Computed values

According to r²SCAN, Y3Co4Ga4 in I-43m has an electron occupation of the 4p subshell per gallium atom of 2.4 and a gallium 4p band centre (filled states only, Fermi level at zero) of -2.56 eV.